According to DFT-r2SCAN, Co2Zr9S6 (P-62m, no. 189) has a cell volume per atom of 21.5 Å^3/atom.
At the HSE06+D3 level, ScSbO3 (Pnma) shows a cell volume per atom of 13.1 Å^3/atom.